First-principles data

* reaction Sc(Me-amd)Cp2* → Sc(Me-amd)(Cp)* + (Cp)* on Al/Sc-terminated Al3Sc(111) precovered with 10.3 Sc per nm², 2.03 nm² cell, Me-amd: N,N'-dimethylacetamidinate: harmonic transition-state theory on RPBE//rev-vdW-DF2 (remark: the program warned about an electronic state; an adsorbate's ring lies on the surface, and has nearly left its metal; an adsorbed state may be short-lived; it may split as it lands; the path may rise further; only an estimate, as no saddle converged; may be too fast, as any rise to the separated fragments isn't counted) log10 of the forward rate coefficient in s⁻¹ at 200 °C 11.6, log10 of the forward rate coefficient in s⁻¹ at 300 °C 11.7, log10 of the forward rate coefficient in s⁻¹ at 400 °C 11.8
* Ni(CH2CHCH2)2 on Al/Ni-terminated NiAl(110) with 5.3 preadsorbed C2H5 per nm², surface cell area 0.94 nm²: optB88-vdW//rev-vdW-DF2 (remark: the same calculation in rev-vdW-DF2 missed its lab check on clean surfaces; the layer has a lower arrangement that the search missed) adsorption energy ΔE_ads (exothermic negative) -0.56 eV
* a-In–Ga–Zn–O with cation ratio In:Ga:Zn = 3:2:1, O atom (bonded to 2 Ga and 1 Zn; 2.64 Å from the defect) at an O vacancy holding one H (charge -1; as H on metal; the missing O was bonded to 1 In, 1 Ga and 2 Zn; nearest metals Ga at 1.8 Å, Zn at 1.8 Å, In at 2.4 Å, Zn at 2.4 Å and Ga at 2.6 Å): LAK on r2SCAN geometries (remark: such values missed their lab check; a learned potential made the glass; it may ionize in a larger cell; metals trap two of the electrons, and in HSE06 such forms are almost never as stable as charge +1) ¹⁷O quadrupolar coupling constant C_Q 4.65 MHz
* monoclinic hafnium dioxide, Mg_{Hf}-Ta_{Hf} complex, charge 0, spin 1/2, about C1 symmetry, nucleus: Ta with 7 O at 1.88 to 2.27 Å, part of the defect, 3.72 Å from the atom with the most spin: hybrid DFT (HSE06) (remark: transition-metal guests' couplings missed their lab check; this charge is never the stable one; the PAW potential made test molecules' isotropic parts too large; the isotropic part lacks core polarization; in a test radical the isotropic part was over 25% off the all-electron value) isotropic hyperfine coupling constant of ¹⁸¹Ta -1.12 MHz
* bare m-ZrO2(-111), reaction Zr(NMe2)4 → Zr(NMe2)3* + NMe2* (dissociative adsorption), 1.33 nm² supercell: RPBE//r2SCAN+rVV10 (remark: r2SCAN+rVV10 missed its lab check on barriers; a higher saddle may lie on the way; a lower path may exist; other bonds change too; the saddle covers only a later part of the step; the saddle covers only part of the step) energy barrier in the reverse direction 0.45 eV
* wurtzite GaN (P63mc), F on N's site next to Mg on Ga's site, charge -1: DFT (r2SCAN) (remark: such values missed their lab check) initial-state N 1s BE shift vs. pristine bulk (one atom, 3.5 Å from defect center) -0.23 eV, initial-state N 1s BE shift vs. pristine bulk (one atom, 3.7 Å from defect center) -0.64 eV, initial-state N 1s BE shift vs. pristine bulk (one atom, 4.1 Å from defect center) -0.54 eV
* diffusion of subsurface O toward the Si/Ti-terminated TiSi(210) surface, axes b < c < a, the most weakly bound atom of an adsorbed layer of 5.1 O atoms/nm² (5 per cell), with the others left on the surface, from its most stable site up to 2.15 Å deep to that on the surface: rev-vdW-DF2 (remark: not checked against measurements; the saddle leads to a state with a displaced host atom) overall energy barrier without zero-point correction 0.52 eV, ZPE-corrected barrier minus uncorrected barrier -0.02 eV, rate prefactor ν at 300 °C 7.2e+12 s⁻¹
* magnesia (MgO), Pb_{Mg} defect, 1E20 defects/cc, defect charge +2, free-carrier scattering off: r2SCAN + T-matrix and Boltzmann transport (remark: this method missed its lab check on dopants that give free carriers; the defect's scattering is probably a little low) κ_lat(200 K) 45.3 W m⁻¹ K⁻¹, κ_lat(400 K) 27.2 W m⁻¹ K⁻¹, κ_lat(600 K) 18.8 W m⁻¹ K⁻¹
* reaction Cu(hfac)(vtms)* → Cu(hfac)* + vtms* on Al/Cu-terminated η2-CuAl(001) (axes b < c < a), hfac: hexafluoroacetylacetonate, vtms: vinyltrimethylsilane, SiC5H12: harmonic transition-state theory on RPBE//rev-vdW-DF2 (remark: it probably has a faster way to split; only an estimate, as no saddle converged) log10 of the forward rate coefficient in s⁻¹ at 200 °C 10.6, log10 of the forward rate coefficient in s⁻¹ at 300 °C 11.1, log10 of the forward rate coefficient in s⁻¹ at 400 °C 11.4, log10 of the reverse rate coefficient in s⁻¹ per surface site at 300 °C, for unit coverages of the reacting species 5.1, log10 of the reactive sticking probability at 300 °C 0.0
* V_O+Cl near the SiO2/Si0.75Ge0.25(001) interface, with the Si0.75Ge0.25 strained to Si, in the Si0.75Ge0.25, 0.3 Å away from interface 1: HISS (remark: one site in one model; shallow levels aren't counted) thermodynamically stable charge state for E_F at the Si0.75Ge0.25 valence band maximum 1 e, lowest-energy charge state with the Fermi level at the Si0.75Ge0.25 CBM -1 e
* the gas-phase dissociative electron attachment e⁻ + CoCp(CO)(CNMe) → Co(CO)(CNMe)⁻ + Cp, CNMe: methyl isocyanide: PBE0-D3(BJ)//ωB97X-D3(BJ) (remark: not checked against measurements; the double hybrid and the other functionals disagree; a ground state's spin is unsure) E_th (thermochemical, 0 K) 2.52 eV
* arsenic(III) selenide (As2Se3) (C2/m, no. 12), Ir_{As} defect, Wyckoff letter i, multiplicity 4, first shell of 6 Se, mean neighbour distance 2.68 Å, atoms exchanged with the pure elements: rev-vdW-DF2 with HSE06 band edges (remark: not checked against measurements) ΔH_f (E_F = E_VBM + E_g/2) -0.26 eV, preferred defect charge q with the electron chemical potential at mid-gap 0.00 e
* single Ga atom adsorbed on Cu(111): DFT (PBEsol) (remark: the same calculation in r2SCAN+rVV10 missed its lab check on metal adatoms) adsorption energy relative to the free atom (negative = bound) -3.064 eV
* α-quartz SiO2 (10-10) slab, vicinal silanol coverage 7.6 nm⁻², etch step (*O)2Si(OH)2 + H2O(g) → (*O)Si(OH)3 + *OH (H2O breaking the Si-O back bond, with a neighbouring group of the surface as the proton's relay; once the site has reacted with 1 H2O), 1.31 nm² surface cell: HSE06-D3(BJ)//r2SCAN+rVV10 with a ωB97M-V cluster correction (remark: not checked against measurements) ΔE_ads prior to reaction (< 0 when bound) -0.60 eV, product energy relative to the separated reactants 0.06 eV
* reaction MoCp(CO)2(NO)* → MoCp(CO)2* + NO* on Mo(110) precovered with 11.4 O per nm², surface cell area 1.75 nm²: RPBE//rev-vdW-DF2 (remark: the layer rearranges into a higher form than its reference, and a lower one may exist; the layer has a lower arrangement that the search missed) transition-state energy relative to the adsorbed reactant 0.75 eV
* clean Ta(110), surface Ta atom (bonded to 10 Ta, and to Si and Cl of the adsorbate; 0.1 Å above the adsorbate-free surface's top heavy atom; Ta-Ta 2.79 to 3.56 Å, Ta-adsorbate Si 2.50 Å, Ta-adsorbate Cl 2.54 Å) beside reacted SiHCl3 (split into ClSi (on Ta), H (on Ta) and 2 × Cl (on Ta)), 0.81 nm⁻² coverage: PBEsol ΔSCF on r2SCAN+rVV10 geometries (remark: its lab check passed, but had no case like this; other products may be lower) binding energy of the Ta 4f7/2 photoemission line (zero at the Fermi level, calibrated using one measured line) 21.88 eV, ΔE_B(Ta 4f7/2) relative to the substrate line 0.32 eV